Simulation summary

Q: What does DFT (r2SCAN) give for a (100)-oriented film of BaMg₂Ge₂ (barium magnesium germanide) (t ≈ 9 Å, outermost Mg atoms replaced with Cd)?
A: The average DOS within approximately ±0.2 eV of the Fermi level is 0.359 states/eV per atom.

Q: What does DFT (LDA) give for In₂GaP₂As in I-4m2?
A: The theoretical band-gap energy is 0.22 eV.